DFT results

formula; symmetry; case; theory; remark; Seebeck coefficient S at T = 600 K and doping concentration 1e+18 cm⁻³ [μV K⁻¹]; Seebeck coefficient S at T = 600 K and doping concentration 1e+19 cm⁻³ [μV K⁻¹]; Seebeck coefficient S at T = 600 K and doping concentration 1e+20 cm⁻³ [μV K⁻¹]; Seebeck coefficient S at T = 600 K and doping concentration 1e+21 cm⁻³ [μV K⁻¹]
PbZnBa; P63/mmc; electrons; r2SCAN + spin-orbit coupling; The undoped crystal's own electrons and holes change the coefficient by 10 μV/K or more up to 10²¹ per cm³ at 300 K, up to 10²¹ at 600 K and up to 10²¹ at 900 K, and the second set's often at heavier doping and lower temperature too. Those values hang on the overlap, and on giving electrons and holes the same relaxation time. r2SCAN can close a real gap. HSE06 gives these bands no gap; -47; -47; -53; -67